DFT results

When Pt2Pd2Sn (No. 12) is calculated with r2SCAN, the average DOS within approximately ±0.2 eV of the Fermi level is 0.546 states/eV per atom.

We ran SOGGA on the UFe2Si2 (100) surface (No. 139) (d_slab = 7.8 Å) (remark: doubtful) and found that its average DOS within approximately ±0.2 eV of the Fermi level is 1.238 states/eV per atom, its spin polarization P close to the Fermi level is 52.65 % and its maximum spin magnetic moment on a single atom is 1.724 μB.

When the LaAg2Al2 (100) surface (No. 129) (d_slab = 8.8 Å) is calculated with HSEsol, the average DOS within approximately ±0.2 eV of the Fermi level is 0.457 states/eV per atom.

We ran r2SCAN on the LaRh2P2 (100) surface (No. 139) (d_slab = 8.3 Å) and found that its average DOS within approximately ±0.2 eV of the Fermi level is 0.551 states/eV per atom.

We ran optPBE-vdW on the Sc7Co2Se2 (010) surface (No. 44) (d_slab = 13.8 Å) and found that its average DOS within approximately ±0.2 eV of the Fermi level is 1.016 states/eV per atom.

We ran r2SCAN on the (110) surface of TaMnRuGa (F-43m) (4.3 Å film) and found that its average DOS within approximately ±0.2 eV of the Fermi level is 0.534 states/eV per atom, its spin polarization P close to the Fermi level is -23.58 % and its maximum spin magnetic moment on a single atom is 3.347 μB.

We ran PBEsol on the MgSc2Zn (110) surface (No. 99) (d_slab = 8.9 Å) and found that its average DOS within approximately ±0.2 eV of the Fermi level is 1.175 states/eV per atom.

When the Co3Cu2Al2 (11-20) surface (No. 160) (d_slab = 6.5 Å) is calculated with N12, the average DOS within approximately ±0.2 eV of the Fermi level is 0.867 states/eV per atom, the spin polarization P close to the Fermi level is -50.33 % and the maximum spin magnetic moment on a single atom is 1.716 μB.